formula, symmetry, method, result
K2NbO3(OH), Cm, r²SCAN, ρ 3.65 g/cm3; crystal binding energy relative to isolated atoms 4.99 eV atom⁻¹
Li2CoRhO4, R-3m, r2SCAN+rVV10, ρ 5.81 g/cm3; E_hull (compound itself excluded from the hull) 32 meV atom⁻¹; crystal binding energy relative to isolated atoms 4.78 eV atom⁻¹
Y2PtCu, Fm-3m, r²SCAN, ρ 8.66 g/cm3; E_hull (compound itself excluded from the hull) 58 meV atom⁻¹; crystal binding energy relative to isolated atoms 5.23 eV atom⁻¹; DOS at EF 0.60 per eV per atom
Mo2Sn9S4, P-3m1, r2SCAN+rVV10, ρ 6.56 g/cm3; crystal binding energy relative to isolated atoms 3.95 eV atom⁻¹; DOS at EF 0.338 per eV per atom
Pb3V2O8, C2/c, r²SCAN, ρ 7.06 g/cm3; E_hull (compound itself excluded from the hull) -1 meV atom⁻¹; crystal binding energy relative to isolated atoms 5.19 eV atom⁻¹
Sc2UO6, P-31m, r²SCAN, ρ 6.26 g/cm3; E_hull (compound itself excluded from the hull) 64 meV atom⁻¹; crystal binding energy relative to isolated atoms 6.95 eV atom⁻¹
CsBrF2, R-3m, r2SCAN+rVV10, ρ 4.62 g/cm3; E_hull (compound itself excluded from the hull) -46 meV atom⁻¹; crystal binding energy relative to isolated atoms 2.96 eV atom⁻¹
LaSiH, Cmcm, r²SCAN, ρ 5.12 g/cm3; E_hull (compound itself excluded from the hull) -79 meV atom⁻¹; crystal binding energy relative to isolated atoms 4.46 eV atom⁻¹; DOS at EF 0.15 per eV per atom
SrPaN2, R-3m, r²SCAN, ρ 8.60 g/cm3; crystal binding energy relative to isolated atoms 5.98 eV atom⁻¹; DOS at EF 0.456 per eV per atom
YTe2, P4/nmm, vdW-DF-cx, ρ 6.72 g/cm3; E_hull (compound itself excluded from the hull) 10 meV atom⁻¹; DOS at EF 0.19 per eV per atom
Sc3BeN, Pm-3m, r2SCAN+rVV10, ρ 3.20 g/cm3; crystal binding energy relative to isolated atoms 5.18 eV atom⁻¹; DOS at EF 0.353 per eV per atom
IrN, F-43m, r²SCAN, ρ 14.02 g/cm3; E_hull (compound itself excluded from the hull) 757 meV atom⁻¹; crystal binding energy relative to isolated atoms 5.21 eV atom⁻¹; DOS at EF 0.62 per eV per atom
CsAgI2, Cmc21, r²SCAN, ρ 4.86 g/cm3; E_hull (compound itself excluded from the hull) 16 meV atom⁻¹; crystal binding energy relative to isolated atoms 2.57 eV atom⁻¹
Ba2EuS7, C2, r²SCAN, ρ 4.14 g/cm3; E_hull (compound itself excluded from the hull) 105 meV atom⁻¹; crystal binding energy relative to isolated atoms 4.12 eV atom⁻¹; DOS at EF 0.17 per eV per atom
La2AlRhO6, R-3, r²SCAN, ρ 7.17 g/cm3; E_hull (compound itself excluded from the hull) 18 meV atom⁻¹; crystal binding energy relative to isolated atoms 6.38 eV atom⁻¹
MgCu, Pm-3m, r²SCAN, ρ 4.79 g/cm3; DOS at EF 0.278 per eV per atom